DFT results

DFT-PBE gives GdPtHgCd (F-43m) a cell parameter a of 7.047 Å, a D_calc of 12.63 g/cm3 and an average nearest-neighbour interatomic distance of 3.051 Å. MACE-MPA-0+D3(BJ) (machine-learned potential) gives ordered Mo0.5W0.5S2 (C2/m) (+0.5% (100) biaxial strain) a volume per atom of 18 A^3/atom. GFN1-xTB (tight binding) predicts that ordered In0.4Ga0.6P (R3m) has a GH of 32.90 GPa, a VRH Young's modulus of 85.45 GPa, a C11 of 116.5 GPa, a C12 of 46.96 GPa, a C13 of 42.92 GPa and a C33 of 139.2 GPa. DFT-PBE gives Ca2CdZnO4 (Cm) a calculated Eg^dir of 1.592 eV. DFT-PBEsol predicts that HfO2 (P42/nmc) (+1% biaxial strain in the (110) plane) has an E_strain of 2.689 meV per atom and a mean in-plane normal stress in the tension-positive convention of 4.281 GPa. r2SCANh predicts that C (R-3m) (+0.5% uniaxial strain along [11-20]) has a calculated Eg of 0.0 eV. As measured, unstrained C (diamond, Fd-3m) has a band gap of 5.4 eV (0 K). DFT-PBEsol gives L12-ordered Au3Cu a minimum optical phonon frequency ω_min at the Γ point (imaginary modes negative) of 87.29 1/cm. DFT-PBEsol predicts that hexagonal close-packed magnesium (+0.75% [11-20] uniaxial strain) has a cell parameter a of 3.166 Å, a length of lattice vector c of 5.136 Å, a D_calc of 1.796 g/cm3, an average nearest-neighbour interatomic distance of 3.155 Å, a shortest Mg–X distance (X in the first shell) of 3.155 Å and a maximum distance from Mg to its first-shell neighbors of 3.204 Å. In the lab, unstrained Mg (P63/mmc) shows a density of 1.738 g/cm³ (at STP). In the lab, unstrained Mg (cph, P63/mmc) shows a = 3.21, c = 5.21 Å. PBEsol+D3(BJ) gives B2 cesium iodide (at p = 3 GPa) a calculated Eg of 3.5 eV. Experimentally, CsI (B2 (CsCl type), Pm-3m) has a band gap of 6.4 eV (at zero pressure). DFT-PBEsol gives KTaO3 (potassium tantalate) (Pm-3m) ((001) in-plane biaxial strain of -3.6%, no out-of-plane cell relaxation) a minimum optical phonon frequency ω_min at the Γ point (imaginary modes negative) of -142.3 1/cm, an ε∞ (isotropic average) of 5.404, an orientationally averaged refractive index in the long-wavelength limit of 2.325 and a linear birefringence (e-ray index minus o-ray index) of 0.018. In the lab, unstrained KTaO3 (Pm-3m) shows an electronic permittivity of 4.592. In the lab, unstrained KTaO3 (cubic perovskite, Pm-3m) shows a refractive index of 2.24 (at 633 nm, 298 K). DFT-PBEsol predicts that CuInGeSe4 (I-4) has a calculated Eg^dir of 0.594 eV. DFT (r2SCAN) predicts that CrB-type HfAl has a maximum distance from Hf to its first-shell neighbors of 3.276 Å. DFT-PBE predicts that Cu2NF (P-4m2) (-2.4% (001) biaxial strain) has a cell parameter a of 2.871 Å, a length of lattice vector c of 5.702 Å, a D_calc of 5.658 g/cm3, an average nearest-neighbour interatomic distance of 1.953 Å, a shortest Cu–X distance (X in the first shell) of 1.877 Å and a maximum distance from Cu to its first-shell neighbors of 1.877 Å. HSE06@PBE gives Mg2Cd2SSeTe2 (Pmm2) (+1% biaxial strain in the (001) plane) a calculated Eg^dir of 1.889 eV. r2SCAN+rVV10 predicts that an atomically thin sheet of GeSe (germanium selenide) has a valence band maximum below the vacuum level of 4.3 eV. WC predicts that CaCu5-type lanthanum pentanickel (at p = 4 GPa) has a N(E) within ~0.2 eV of EF of 1.185 states/eV per atom. DFT-PBEsol gives Fe2RhCo (P4/mmm) (strained +1.12% in shear between [100] and [001]) an average nearest-neighbour interatomic distance of 2.466 Å, a shortest Rh–X distance (X in the first shell) of 2.556 Å and a maximum distance from Rh to its first-shell neighbors of 2.907 Å. DFT-PBE predicts that ordered Sn0.5Si0.5O2 (P2) (remark: without LO-TO splitting) has a highest optical phonon frequency at Γ of 1039 1/cm. WC gives Ba2ZrTiO6 (Pmm2) a volume per atom of 14 A^3/atom. GW (G0W0@PBE) predicts that SnS2 (tin disulfide) (Ibam) has a calculated Eg^dir of 3.297 eV. In the lab, SnS2 (CdI2 type (C6), P-3m1) shows a smallest direct gap of 2.88 eV (direct transition, optical absorption). DFT-PBE predicts that HfWO5 (Pmm2) has an orientationally averaged effective hole mass (harmonic average) of 2.413 mₑ. DFT-PBEsol gives CoAl (cobalt aluminide) (C2/m) a N(E) within ~0.2 eV of EF of 0.775 states/eV per atom, a degree of spin polarisation around EF of -14.43 % and a highest spin moment of any atom of 0.336 μ_B. DFT-PBEsol predicts that ZrTi5N6 (C2/m) has a N(E) within ~0.4 eV of EF of 0.422 states/eV per atom. DFT-PBE predicts that ordered Cd0.5Zn0.5O (P3m1) ((0001) in-plane biaxial strain of +2.25%, no out-of-plane cell relaxation) (remark: without LO-TO splitting) has a highest optical phonon frequency at Γ of 477 1/cm. DFT (LDA) gives ReVS3Te (P3m1) a N(E) within ~0.2 eV of EF of 0.715 states/eV per atom. DFT-PBE gives Mn2ZrSnO6 (R3) a net spin moment of 0.0 μ_B/atom. DFT-PBE gives SrPbTi2O6 (I-42m) an E_form of -2.7 eV per atom. PET-OMAD-S (machine-learned potential) gives InAlPSb (P3m1) (+2.25% biaxial strain in the (11-20) plane, other dimensions held) a minimum optical phonon frequency ω_min at the Γ point (imaginary modes negative) of 50.32 1/cm. DFT (LDA) gives Ti3Cu2Al (Pmmn) (+0.8% [010] uniaxial strain) a volume per atom of 14 A^3/atom. AM05 predicts that TiNbN2 (P2/m) has a N(E) within ~0.4 eV of EF of 0.438 states/eV per atom. DFT-PBEsol gives IrCo3GeSi3 (R3) (at 3 GPa) (remark: without LO-TO splitting) a highest optical phonon frequency at Γ of 418 1/cm. DFT (r2SCAN) gives Mg6CdZnO8 (P2/m) a volume per atom of 10 A^3/atom.